{"formula": "ScAl2N3", "sg": "Immm, #71", "xc": "PBEsol", "lowest zone-centre optic mode frequency (negative when imaginary) [cm⁻¹]": 237.3, "average high-frequency dielectric constant": 7.054, "isotropically averaged refractive index n(λ → ∞)": 2.656}
{"formula": "RuCoNi2B4", "sg": "Pm, #6", "xc": "SevenNet-l3i5 (machine-learned potential)", "lowest zone-centre optic mode frequency (negative when imaginary) [cm⁻¹]": 116.3}
{"formula": "LiAuB2C2", "sg": "P-3m1", "xc": "SevenNet-l3i5 (machine-learned potential)", "lowest zone-centre optic mode frequency (negative when imaginary) [cm⁻¹]": 22.72}
{"formula": "SrAlGa", "sg": "P-6m2", "xc": "PET-OMat-S (machine-learned potential)", "lowest zone-centre optic mode frequency (negative when imaginary) [cm⁻¹]": 92.50}